Calculated properties

compound & space group & method & remark & result \\
\hline
Gd1 O3 Sc1 & Imma, orthorhombic & HSE06 & - & computed lowest direct bandgap 5.34 eV \\
Br2 Ca2 Cu3 O4 & I4/mmm, tetragonal & HSE06 & - & computed lowest direct bandgap 3.78 eV \\
LiPr4CuO8 & Cmmm & r²SCAN & 4f levels left out & computed lowest direct bandgap 1.32 eV \\
Y2MnO2Se2 & Cmc21 & HSE06 & - & computed lowest direct bandgap 2.72 eV \\
Br4 Ga1 Li1 Na2 & Imma, orthorhombic & r2SCAN+rVV10 & - & computed lowest direct bandgap 3.46 eV \\
Ca3 Na2 Pa1 S6 & C2/m, monoclinic & HSE06 & - & computed lowest direct bandgap 2.19 eV \\
Ba1 O17 Si5 Y4 & P2$_{1}$/m, monoclinic & HSE06 & - & computed lowest direct bandgap 6.67 eV; computed energy gap including spin-orbit interaction 6.64 eV \\
Ba2 Ca1 Sn1 Te4 & P2/m, monoclinic & HSE06 & - & computed lowest direct bandgap 2.35 eV; computed energy gap including spin-orbit interaction 1.96 eV; computed SOC-corrected minimum direct gap 2.21 eV \\
Bi3 O5 & P$\bar{1}$, triclinic & HSE06 & - & computed lowest direct bandgap 2.35 eV; computed energy gap including spin-orbit interaction 2.12 eV; computed SOC-corrected minimum direct gap 2.29 eV \\
KCu3Cl6 & C2/m & HSE06 & - & computed lowest direct bandgap 0.43 eV \\
Au2 Bi1 Na4 Sb1 & Amm2, orthorhombic & HSE06 & - & computed lowest direct bandgap 0.70 eV; computed energy gap including spin-orbit interaction 0.44 eV; computed SOC-corrected minimum direct gap 0.47 eV \\
Sc2 Te3 & P$\bar{1}$, triclinic & HSE06 & - & computed lowest direct bandgap 1.32 eV; computed energy gap including spin-orbit interaction 0.42 eV; computed SOC-corrected minimum direct gap 0.98 eV \\
Cl1 I2 Ru1 & Amm2, orthorhombic & HSE06 & - & computed lowest direct bandgap 0.83 eV; computed energy gap including spin-orbit interaction 0.76 eV; computed SOC-corrected minimum direct gap 0.76 eV \\
Fr4 O5 Ru1 & I4, tetragonal & HSE06 & - & computed lowest direct bandgap 1.76 eV; computed energy gap including spin-orbit interaction 1.69 eV; computed SOC-corrected minimum direct gap 1.75 eV \\
CsRbGa3 & I4/mmm & HSE06 & - & computed lowest direct bandgap 0.45 eV; computed energy gap including spin-orbit interaction 0.25 eV; computed SOC-corrected minimum direct gap 0.43 eV \\
Cl5 Cs1 Ge2 & I4/mcm, tetragonal & HSE06 & - & computed lowest direct bandgap 3.71 eV; computed energy gap including spin-orbit interaction 3.62 eV \\